First-principles data

r2SCAN run on gold at the coincidence-lattice interface of molybdenum (110) with the nitrogen-terminated (111) face of TiN, 0.98 nm² of interface per solute atom, surface cell ratio 14:13, relative rotation 0.8°, residual TiN strain 0.2% / -2.7% (remark: not checked against measurements; an idealized interface, with no sites tried inside the TiN; the fracture surfaces are metastable) finished: E_seg,FS (solute, bulk Mo substitutional site to TiN fracture surface, negative if bound) = 0.12 eV
r²SCAN+rVV10 run on a single Co adatom on monolayer 1T-ZrS2 (remark: this method missed its lab check on metal adatoms) finished: energy of adsorption from the free atom (negative for stable adsorption) = -3.876 eV
HSE06 run on GaN, Mg–Be defect pair (Mg_Ga–Be_Ga), charge -1, spin 1/2, about C1 symmetry, nucleus: Mg with 4 N at 2.01 to 2.21 Å, part of the defect, 2.21 Å from the atom with the most spin (remark: the isotropic part lacks core polarization) finished: isotropic HFCC of magnesium-25 = 3.46 MHz, anisotropic ²⁵Mg hyperfine coupling constant b (A∥ = a + 2b) = -2.15 MHz
r²SCAN+rVV10 with HSE06 band edges run on α-Bi2Te3, Pt substituting for Bi (remark: a charge may not be stable; this method missed its lab check on levels) finished: zero-phonon line (ZPL) for hole capture at q = 0 = 0.62 eV, Franck–Condon shift for hole capture at charge 0 = 0.25 eV, mean energy of the phonons coupled to hole capture by a centre of charge 0 = 11 meV, Huang–Rhys factor S (lower bound, hole capture, q = 0) = 23.7, classical activation energy for non-radiative capture of a hole by the defect with charge 0 = 0.13 eV, emission FWHM at 300 K for hole capture in charge state 0 = 0.27 eV
PBEsol run on monoclinic (P21/c) ZrO2 with Ca on 3.12% of the cation sites and W on 3.12% of the cation sites, stress-free, one quasi-random Zr30CaWO64 cell (remark: not checked against measurements) finished: computed band gap (counting any defect levels) = 2.4 eV
r²SCAN+rVV10 run on Cu_3 on TiN(111):NH, with NH in all sites of the next N layer, most favorable lying-down configuration (remark: an idealized termination) finished: minimum Cu-Cu interatomic distance in the cluster = 2.51 Å, d_min(N_surf) = 1.92 Å, Bader net charge on the supported cluster (positive = electron-deficient) = 1.46 e, energy to detach the cluster from the support with its shape held frozen (positive if bound) = 2.74 eV
r2SCAN run on amorphous oxide with a metal composition of In:Ga:Zn = 2:1:1, O atom (bonded to 3 In and 1 Zn; 3.47 Å from the defect) at an O vacancy (charge +2; the missing O was bonded to 3 In and 1 Zn; nearest metals In at 2.2 Å, In at 2.4 Å, In at 2.4 Å, Zn at 2.9 Å and Ga at 3.5 Å) (remark: not checked against measurements; a learned potential made the glass; includes a lasting rearrangement of the glass; without the cell's charged background, about 0.2 eV higher per unit of positive charge; with the core hole its sign may differ) finished: initial-state O 1s core-level binding energy shift relative to the O average in the defect-free film = 0.26 eV, initial-state chemical shift of the O 1s XPS binding energy from the same atom's defect-free value = 0.23 eV
r2SCAN run on F at an interstitial site in amorphous In-Ga-Zn oxide (In:Ga:Zn = 3:2:1 at. ratio), averaged across sites (remark: a learned potential made the glass; not checked against measurements; a lower hop is often missed; one hop doesn't show how mobile it is) finished: lowest barrier to a single site-to-site hop of F, q = -1 = 0.94 eV